Simulation summary

1. Sn2Si7C [R3m, rhombohedral], under biaxial strain of +1.5% in the (0001) plane: DFT-r2SCAN density of states within about 0.2 eV of the Fermi energy 0.063 states/eV per atom, E_strain 5.517 meV/atom, mean in-plane stress σ∥ (positive = tensile) 2.860 GPa
2. YScAg4 [C2/m, monoclinic], under biaxial strain of +0.5% in the (010) plane: DFT (LDA) density of states within about 0.2 eV of the Fermi energy 0.402 states/eV per atom, E_strain 0.338 meV/atom, mean in-plane stress σ∥ (positive = tensile) 0.606 GPa
3. InAlPSb [R3m]: DFT (LDA) density of states within about 0.2 eV of the Fermi energy 0.072 states/eV per atom
4. AgHg2GaO4 [I-42m]: DFT-r2SCAN density of states within about 0.2 eV of the Fermi energy 0.288 states/eV per atom
5. CaNi2Si [Pmmn, orthorhombic], with the lattice vectors of BaNi2Si: DFT-PBEsol density of states within about 0.2 eV of the Fermi energy 0.488 states/eV per atom
6. IrNi [P4/mmm, tetragonal]: N12 density of states within about 0.2 eV of the Fermi energy 1.203 states/eV per atom, average vF 3.694 10⁵ m/s, direction-averaged Drude plasma frequency 7.228 eV, ħω_p,ab 7.485 eV, bare c-axis plasma frequency ωp,c 6.683 eV, orientation-averaged ρλ product 4.891 10⁻¹⁶ Ω m²
7. Au3Sn [Pmmn]: DFT-HSE06 density of states within about 0.2 eV of the Fermi energy 0.223 states/eV per atom
8. W2TiCr3 [Amm2, orthorhombic]: optB88-vdW density of states within about 0.2 eV of the Fermi energy 0.549 states/eV per atom
9. SbAl2B2As5 [R3m]: DFT (LDA) density of states within about 0.2 eV of the Fermi energy 0.391 states/eV per atom
10. CuNi3In4 [Im-3m]: DFT (LDA) density of states within about 0.2 eV of the Fermi energy 0.344 states/eV per atom
11. MgZrNi2 [Fm-3m, cubic]: DFT-r2SCAN density of states within about 0.2 eV of the Fermi energy 0.688 states/eV per atom, average vF 4.850 10⁵ m/s, direction-averaged Drude plasma frequency 5.345 eV, orientation-averaged ρλ product 8.812 10⁻¹⁶ Ω m²
12. ε-TaN [P-62m, hexagonal], under biaxial strain of +1.6% in the (0001) plane: WC density of states within about 0.2 eV of the Fermi energy 0.102 states/eV per atom, E_strain 12.49 meV/atom, mean in-plane stress σ∥ (positive = tensile) 10.66 GPa
13. Co2C [Pnnm, orthorhombic]: optB86b-vdW density of states within about 0.2 eV of the Fermi energy 0.961 states/eV per atom
14. SrAuSn [P4/nmm, tetragonal], with the lattice vectors of SrRhSn: BEEF-vdW (remark: doubtful: the average over energy may be far from the value at the Fermi level itself, and can even change the other way) density of states within about 0.2 eV of the Fermi energy 0.676 states/eV per atom
15. MgZnSn [F-43m, cubic]: r²SCAN+SOC density of states within about 0.2 eV of the Fermi energy 0.192 states/eV per atom, average vF 8.687 10⁵ m/s
16. Ni3Sn [P6_3/mmc, hexagonal], under biaxial strain of +1.6% in the (0001) plane, other dimensions fixed: DFT-HSE06 density of states within about 0.2 eV of the Fermi energy 0.338 states/eV per atom, E_strain 8.192 meV/atom, mean in-plane stress σ∥ (positive = tensile) 6.235 GPa
17. Nb4Au3 [P6/mmm, hexagonal], with the lattice vectors of Nb4Cu3: r²SCAN+rVV10 (remark: doubtful) density of states within about 0.2 eV of the Fermi energy 0.698 states/eV per atom
18. SrNiP [P-6m2], on the lattice of SrPtP: LAK density of states within about 0.2 eV of the Fermi energy 0.723 states/eV per atom, average vF 3.539 10⁵ m/s, near-EF spin polarization -58.75 %
19. Nb5WC3 [P3m1, trigonal]: DFT (LDA) (remark: doubtful) density of states within about 0.2 eV of the Fermi energy 0.418 states/eV per atom
20. Sc2SnSb [R-3m, rhombohedral]: DFT-PBEsol density of states within about 0.2 eV of the Fermi energy 0.396 states/eV per atom, average vF 5.791 10⁵ m/s
21. MgRhCu2 [I-4m2, tetragonal]: LDA+SOC density of states within about 0.2 eV of the Fermi energy 0.474 states/eV per atom, average vF 4.894 10⁵ m/s
22. NiSi2 [Fm-3m, cubic], under biaxial strain of +3.6% in the (111) plane: DFT-HSE06 density of states within about 0.2 eV of the Fermi energy 0.262 states/eV per atom, average vF 7.626 10⁵ m/s, E_strain 30.85 meV/atom, mean in-plane stress σ∥ (positive = tensile) 10.48 GPa
23. RuCoNiAl3 [P4mm, tetragonal], under biaxial strain of -2% in the (110) plane: DFT-HSE06 density of states within about 0.2 eV of the Fermi energy 0.191 states/eV per atom, E_strain 13.75 meV/atom, mean in-plane stress σ∥ (positive = tensile) -9.546 GPa
24. Hf5Hg [P4/mmm, tetragonal]: DFT-PBEsol density of states within about 0.2 eV of the Fermi energy 1.147 states/eV per atom, Hill-averaged shear modulus GH 49.43 GPa, Young's modulus (Voigt–Reuss–Hill average) 129.1 GPa, C11 182.9 GPa, C12 51.98 GPa, C13 93.74 GPa
25. NaCl-type ZnSe: WC density of states within about 0.2 eV of the Fermi energy 0.362 states/eV per atom, average vF 4.885 10⁵ m/s
26. NbPt2 [Immm, orthorhombic], under biaxial strain of +0.8% in the (001) plane: DFT-r2SCAN density of states within about 0.2 eV of the Fermi energy 0.547 states/eV per atom, average vF 6.239 10⁵ m/s, E_strain 3.086 meV/atom, mean in-plane stress σ∥ (positive = tensile) 3.760 GPa
27. AgBiTe2 [R-3m, rhombohedral]: DFT (LDA) density of states within about 0.2 eV of the Fermi energy 0.196 states/eV per atom, average vF 5.901 10⁵ m/s
28. V2Ir3Sn [P4/mmm, tetragonal]: r²SCAN+SOC density of states within about 0.2 eV of the Fermi energy 0.889 states/eV per atom
29. IrPtNi2Si2 [P4mm, tetragonal]: vdW-DF3-opt2 density of states within about 0.2 eV of the Fermi energy 0.400 states/eV per atom
30. Ti3S2Se4 [P-3m1]: optB88-vdW density of states within about 0.2 eV of the Fermi energy 0.311 states/eV per atom
31. CoB [Pnma, orthorhombic], under biaxial strain of +3% in the (010) plane, other dimensions fixed: DFT-r2SCAN density of states within about 0.2 eV of the Fermi energy 0.277 states/eV per atom, E_strain 28.91 meV/atom, mean in-plane stress σ∥ (positive = tensile) 18.86 GPa
32. La2Ag2O5 [C2/m, monoclinic], under biaxial strain of -4.5% in the (100) plane: MS0 density of states within about 0.2 eV of the Fermi energy 0.275 states/eV per atom